When substitutional Mg on the Si site neighboring a F interstitial defect in 4H-carborundum (4H polytype, charge +1, spin 1, on the quasi-cubic site of Si, about Cs symmetry, nucleus: C with 3 Si at 1.85 to 1.87 Å and 1 Mg at 2.12 Å, with the most spin, mean of 2 alike) is calculated with HSE06, the isotropic HFCC for ¹³C is 25.7 MHz, the ¹³C anisotropic hyperfine parameter b (A∥ = a + 2b) is 26.5 MHz, the N↑ − N↓ in the atom's Voronoi cell is 0.556 electrons, the l = 0 projected spin population in the atom's PAW sphere is 0.018 electrons and the PAW-sphere p spin population of the atom is 0.300 electrons.
When Au at a substitutional site in diamond (carbon) (charge +2, spin 1/2, about C3v symmetry, nucleus: C with 4 C at 1.52 to 1.54 Å, 5.46 Å from the atom with the most spin, mean of 3 alike) is calculated with PBEsol on HSE06 geometries, the isotropic HFCC for ¹³C is 8.10 MHz, the ¹³C anisotropic hyperfine parameter b (A∥ = a + 2b) is 1.40 MHz and the N↑ − N↓ in the atom's Voronoi cell is 0.010 electrons.